First-principles data

We ran HSE06 hybrid DFT on a neutral Zr-on-Ti antisite (site 1 of 2) in ZrTi3O8 [Cmmm] (48-atom cell) and found that its computed maximum bandgap in the neighbourhood of the Fermi energy is 3.671 eV and its computed energy gap between occupied and unoccupied states is 3.671 eV.
When the (100) surface of InAl2Sb3 [Imm2] (8.9 Å film) is calculated with r2SCAN meta-GGA, the EA is 3.9 eV.
When a neutral oxygen vacancy (2-fold site) in CuTaO3 [Cmcm] (30-atom cell, chemical potentials of the pure elements) is calculated with r2SCAN meta-GGA (remark: doubtful: it relaxed to a cell whose proportions differ from the given one's by over 8%), the formation enthalpy is 5.6 eV.
We ran DFT (PBEsol) on a neutral Cd vacancy in a sheet of CdCl2 (under +0.8% of biaxial strain in its plane, 36-atom cell, Cl-rich) and found that its formation enthalpy is 2.5 eV.
We ran DFT (PBEsol) on w-AlN (11-20) (7.8 Å thin film) and found that its mean nearest-neighbour distance is 1.841 Å, its vertical distance between the film's topmost and bottommost nuclei is 6.218 Å and its separation of the closest pair of atoms is 1.792 Å.
When ordered Cd0.5Zn0.5AlGaO4 [Imm2] is calculated with LAK (remark: doubtful: it includes the strain energy of another functional's geometry), the enthalpy of formation is -2.4 eV per atom.
When a nanosheet of Ta2SiS2 [R-3m] (1-layer) is calculated with PBE+D3(BJ), the density of states N(E) averaged over approximately EF ± 0.2 eV is 0.348 states/eV per atom.
When a nanosheet of ordered In0.5Ga0.5Se0.5Te0.5 [R3m] (1-layer) is calculated with PBE+D3 (remark: doubtful), the EA is 3.7 eV.